Formula & System & Method & Remark & Quadrupole coupling C_Q of ⁷¹Ga [MHz] \\
\hline
underdense amorphous InGaZnO4 of density 4.75 g/cm³ & Ga atom (bonded to 4 O; 3.79 Å from the defect) at interstitial H (charge +1; as a hydroxyl; nearest metals Ga at 2.4 Å, Ga at 2.6 Å, Zn at 2.7 Å, Zn at 2.9 Å and In at 3.2 Å) & HSE06 on r²SCAN geometries & such values missed their lab check; a learned potential made the glass; the sign means little, as η is near 1 & 18.4 \\